Computed values

r2SCAN meta-GGA run on TiSi (titanium silicide) in Pnma, tin atom occupying a silicon lattice site (Sn(Si)), element-rich limits at μ_i = μ_i(pure element) or where a vacancy formation energy reaches zero, other compounds neglected (remark: not checked against measurements) finished: solution energy (Ti-rich, Sn from bulk Sn) = 0.32 eV, solution energy (Si-rich, Sn from bulk Sn) = 1.93 eV
r2SCAN meta-GGA run on ZrB2 (zirconium boride) in P6/mmm, scandium atom occupying a zirconium lattice site (Sc(Zr)), element-rich limits at μ_i = μ_i(pure element) or where a vacancy formation energy reaches zero, other compounds neglected (remark: not checked against measurements; may not be converged with the cell's size) finished: solution energy (Zr-rich, Sc from bulk Sc) = 0.02 eV, solution energy (B-rich, Sc from bulk Sc) = -3.18 eV
PBEsol on r2SCAN geometries run on RuTi intermetallic in Pm-3m, silver atom occupying a titanium lattice site (Ag(Ti)), element-rich limits at μ_i = μ_i(pure element) or where a vacancy formation energy reaches zero, other compounds neglected (remark: not checked against measurements; may not be converged with the cell's size) finished: solution energy (Ru-rich, Ag from bulk Ag) = 1.01 eV, solution energy (Ti-rich, Ag from bulk Ag) = 2.52 eV
r2SCAN meta-GGA run on V2AlC (vanadium aluminum carbide) in P6_3/mmc, gold atom occupying a vanadium lattice site (Au(V)) (remark: not checked against measurements) finished: solution energy (against bulk Au and bulk V) = 3.25 eV
HSE06 on r2SCAN geometries run on Ru atom inserted into amorphous TeO2, charge q = +4, E_F − E_VBM = E_g/2, mean of the per-cell minimum-energy sites (remark: not checked against measurements; a learned potential made the glass) finished: solution energy (against a free Ru atom) = -3.87 eV
r2SCAN+rVV10 on r2SCAN geometries run on single Ag atom inserted into an organosilicate glass network (SiCOH) with a 2:3 ratio of methyl groups to Si atoms, charge q = +1, E_F − E_VBM = E_g/2, mean of the per-cell minimum-energy sites (remark: not checked against measurements; the glass is a bond-switching model) finished: solution energy (against bulk Ag) = 1.94 eV, solution energy (against a free Ag atom) = -1.23 eV
r2SCAN meta-GGA run on NbAl3 in I4/mmm, Au on Nb's site, rich limits set by the pure elements or spontaneous vacancies, ignoring other compounds (remark: not checked against measurements) finished: solution energy (Nb-rich, Au from bulk Au) = 2.22 eV, solution energy (Al-rich, Au from bulk Au) = 0.29 eV
optB86b-vdW on r2SCAN geometries run on RuSi in Pm-3m, Fe on Si's site, rich limits set by the pure elements or spontaneous vacancies, ignoring other compounds (remark: not checked against measurements) finished: solution energy (Ru-rich, Fe from bulk Fe) = 0.41 eV, solution energy (Si-rich, Fe from bulk Fe) = 1.02 eV